Simulation summary

Q: What does rev-vdW-DF2//r2SCAN+rVV10 give for the reaction O-HfCl3* + H2S → O-HfCl2(SH)* + HCl (co-reactant's ligand exchange; following O-H* + HfCl4 → O-HfCl3* + HCl; the grafted Hf is bonded to one O and one OH of the surface) on OH-terminated α-cristobalite SiO2(101), 4.9 single SiOH/nm² (1.63 nm² surface cell) (remark: not checked against measurements)?
A: The adsorption energy before reaction (negative if bound) is -0.47 eV, the reaction energy from separated reactants to separated products is 0.64 eV, the overall reaction energy at the best site found, separated reactants to separated products is 0.57 eV, the reaction energy ΔE, separated reactants → adsorbed products (before desorption) is 0.44 eV and the ΔE_des of the gaseous product is 0.20 eV.

Task: estimate the r2SCAN+rVV10 result for the etch step (*Si)2(*SiF)Si• + PF5(g) → (*Si)2(*SiF)SiF + PF4(g) (the dangling bond taking F from PF5) on dimer-reconstructed Si(100)-(2×1) surface with each dimer atom capped by one F (1.18 nm² surface cell) (remark: not checked against measurements; the path was followed in a higher electronic state).
Answer: adsorption energy before reaction (negative if bound) -0.34 eV